Computed values

When the coherent Rh(111)/Ru(0001) interface doped with Mn (0.75 nm² of interface per solute atom, supercell with 1:1 surface cells, rotation angle 0°, in-plane strains in Ru of -0.6% and -0.6%) is calculated with RPBE (remark: not checked against measurements; an idealized interface, with no sites tried inside the Ru), the solute segregation energy to the lowest-energy site from a substitutional site in bulk Rh (negative if bound) is 0.02 eV.
We ran r²SCAN on Ru at the coincidence interface of Rh(111) with β-Si3N4(0001) (substituting on the most compressed Rh site, one solute atom per 1.56 nm², matched at 25:3 surface cells, rotated by 30°, Si3N4 strained by 2% and 2%) (remark: not checked against measurements; an idealized interface, with no sites tried inside the Si3N4) and found that its segregation energy relative to a substitutional site in bulk Rh (negative = favorable segregation) is 0.02 eV.